α-cristobalite SiO2(101) with 4.9 single Si-OH groups per nm², reaction Hf-O-H* + LaCp3 → Hf-O-La(C5H5)2* + CpH (next cycle's ligand exchange; following O-H* + HfCl4 → O-HfCl3* + HCl and then O-HfCl3* + H2O → O-HfCl2(OH)* + HCl and then O-HfCl2(OH)* + H2O → O-HfCl(OH)2* + HCl and then O-HfCl(OH)2* + H2O → O-Hf(OH)3* + HCl; the grafted Hf is bonded to one O and one OH of the surface), 1.63 nm² cell | r2SCAN+rVV10 | d(La-O) of the new bond, product 2.20 Å